Simulation summary

1. bare Co(0001) surface, surface Co atom (bonded to 9 Co, and to C of the adsorbate; 0.1 Å above the adsorbate-free surface's top heavy atom) beside intact adsorbed W(CO)6, adsorbed at an areal density of 1.19/nm²: r²SCAN ΔSCF on r²SCAN+rVV10 geometries (remark: its lab check passed, but had no case like this; at best metastable, as a reacted form is lower; about the mean of a spin-split line) ΔBE(Co 2p3/2) vs. the substrate peak 0.06 eV, initial-state contribution to the Co 2p3/2 core-level shift relative to the substrate peak -0.12 eV, Co 2p3/2 final-state shift vs. the substrate line 0.18 eV